DFT results

Pd3ZnAl2 in P4/mmm was studied in r²SCAN, where its plasma frequency equals 7.46 eV, its rms Fermi velocity equals 9.71 ×10⁵ m/s, its resistivity times mean free path equals 8.83 ×10⁻¹⁶ Ω m², its lowest plasma frequency equals 7.36 eV, its highest plasma frequency equals 7.66 eV and its resistivity times mean free path along best axis equals 8.64 ×10⁻¹⁶ Ω m².
trigonal Ba2RhSn6 in P-3m1, no. 164 was studied in r²SCAN, where its states at the Fermi level equals 0.38 per eV per atom.
Cs2HgU3S8 in Cm was studied in r2SCAN+rVV10, where its mean Bader charge (Cs) equals 0.83 e, its mean Bader charge (Hg) equals -0.02 e, its mean Bader charge (U) equals 2.16 e and its mean Bader charge (S) equals -1.01 e.
Within r²SCAN, cubic Ba4CeZr3O12 in Im-3m, no. 229 is found to have a mean Bader charge (Ba) of 1.59 e, a mean Bader charge (Ce) of 2.32 e, a mean Bader charge (Zr) of 2.64 e and a mean Bader charge (O) of -1.38 e.
Within r²SCAN, orthorhombic V6Mo5Ni in Immm, no. 71 is found to have a resistivity times mean free path along worst axis of 13.8 ×10⁻¹⁶ Ω m².
Within r2SCAN+U, monoclinic Li3NiIn2O6 in C2/m, no. 12 is found to have a Curie Weiss temperature of -2.3 K.
Within r²SCAN, tetragonal Cu2AuSiS4 in I-42m, no. 121 is found to have a field gradient Vzz (S) of 7.96 ×10²¹ V/m², a field gradient's asymmetry (S) of 0.65, a quadrupole coupling size (S) of 13.4 MHz and a highest NQR line (S) of 7.12 MHz.
Within r2SCAN+rVV10, rhombohedral C15H24Cl2FeN24O8 in R3, no. 146 is found to have a mean Bader charge (Fe) of 1.30 e, a mean Bader charge (C) of 0.55 e, a mean Bader charge (O) of -1.05 e, a mean Bader charge (N) of -0.43 e, a mean Bader charge (H) of 0.11 e and a mean Bader charge (Cl) of 3.26 e.
Within r2SCAN+rVV10, triclinic (NH4)2SnP4O13 in P-1, no. 2 is found to have an energy above hull of 0.0 meV/atom, a cohesive energy of 4.64 eV/atom, a density of 2.74 g/cm³ and a formation energy with spin-orbit coupling of -1.673 eV/atom.
CoMnO4 in P2/m was studied in r2SCAN+U+rVV10, where its electron mass (at 2° from a) equals 0.85 m_e, its electron mass (along b) equals 1.0 m_e and its electron mass (at 2° from the normal to the ab plane) equals 1.4 m_e.
The 121Sb Mössbauer spectrum of SnSbTeSe2 in P21/m was studied in r2SCAN+rVV10, where its isomer shift against InSb (Sb) equals -5.98 mm/s, its quadrupole coupling (Sb) equals -0.93 mm/s, its field gradient Vzz (Sb) equals 2.13 ×10²¹ V/m² and its field gradient's asymmetry (Sb) equals 0.16.
Within r2SCAN+rVV10, triclinic C16H11OCl in P1, no. 1 is found to have an elastic constant (C44) of 6.5 GPa, an elastic constant (C55) of 6.2 GPa, an elastic constant (C66) of 2.4 GPa, an elastic constant (C14) of 0.1 GPa, an elastic constant (C15) of -1.1 GPa and an elastic constant (C16) of -0.5 GPa.
Within r²SCAN, hexagonal Zr2N2Te in P6_3/mmc, no. 194 is found to have a nearest neighbours (Zr–N) of 2.16 Å and a nearest neighbours (Zr–Te) of 3.10 Å.
Within r2SCAN+U, orthorhombic KPuO3Cl in Cmcm, no. 63 is found to have an energy above hull of 86 meV/atom and a density of 5.06 g/cm³.
monoclinic C2H8N2O7V2Zn2 in P2_1, no. 4 was studied in r2SCAN+U+rVV10 shifted to the HSE06 gap, where its refractive index at 589 nm (at 40° from c) equals 1.89, its refractive index at 589 nm (at 19° from a) equals 1.91 and its refractive index at 589 nm (along b) equals 1.96.
Within r²SCAN, monoclinic CuCrO4 in C2/c, no. 15 is found to have an electron mass (at 7° from c) of 3.1 m_e, an electron mass (along b) of 6.6 m_e and an electron mass (at 7° from the normal to the bc plane) of 16 m_e.